Simulation summary

- orthorhombic Si2Sb3 in Cmce: r²SCAN+rVV10 net spin moment 0.0 μB per atom
- tetragonal ZnSiN2 in P4_12_12: r²SCAN net spin moment 0.0 μB per atom
- trigonal Ag2MgO2 (silver magnesium oxide) in P-3m1: r²SCAN net spin moment 0.0 μB per atom
- monoclinic U2TiC2 (uranium titanium carbide) in P2/c: r²SCAN (remark: the magnetic order is undecided) net spin moment 0.0 μB per atom
- monoclinic Ca4SnO5 (calcium tin oxide) in P2_1/c: r²SCAN net spin moment 0.0 μB per atom
- monoclinic Pt2SnVSe6 (platinum tin vanadium selenide) in P2_1/m: r²SCAN+rVV10 (remark: the magnetic order is undecided) net spin moment 0.0 μB per atom
- cubic Co3In intermetallic in Pm-3m: r²SCAN net spin moment 1.2 μB per atom
- monoclinic YBiSnO6 (yttrium bismuth tin oxide) in P2_1/c: r²SCAN+rVV10 net spin moment 0.0 μB per atom
- rhombohedral Nb2Mn3Be intermetallic in R-3m: GGA-PBEsol net spin moment 0.0 μB per atom
- orthorhombic CdBeO2 (cadmium beryllium oxide) in Pca2_1: r²SCAN net spin moment 0.0 μB per atom
- tetragonal Cd2Zn3Se5 (cadmium zinc selenide) in I-4m2: r²SCAN net spin moment 0.0 μB per atom
- β-In2Se3: r²SCAN+rVV10 net spin moment 0.0 μB per atom
- tetragonal U4Co4GaAl intermetallic in P4/m: r²SCAN net spin moment 0.6 μB per atom
- monoclinic Sr3NiO5 (strontium nickel oxide) in C2/c: r²SCAN+U net spin moment 0.0 μB per atom
- monoclinic AuTaO4 (gold tantalum oxide) in P2_1/c: r²SCAN+rVV10 net spin moment 0.0 μB per atom
- Hg3As4O12Br2 in P-1: r²SCAN+rVV10 net spin moment 0.0 μB per atom
- orthorhombic In8C (indium carbide) in Pmma: r²SCAN net spin moment 0.0 μB per atom
- cubic TiVF6 (titanium vanadium fluoride) in Fm-3m: r²SCAN net spin moment 0.0 μB per atom
- monoclinic RhZn3Sb3 (rhodium zinc antimonide) in C2/m: r²SCAN+rVV10 net spin moment 0.0 μB per atom
- trigonal Sc4MoB4O3 in P-3m1: r²SCAN net spin moment 0.0 μB per atom
- NbFeGe in Pnma: r²SCAN net spin moment 0.0 μB per atom
- monoclinic Ag2Ir2O5 (silver iridium oxide) in P2/m: r²SCAN net spin moment 0.0 μB per atom
- SrNbWO6 in P212121: r²SCAN (remark: the magnetic order is undecided) net spin moment 0.0 μB per atom
- SrMnGa2O6 in Pnma: r²SCAN+U (remark: the magnetic order is undecided) net spin moment 0.3 μB per atom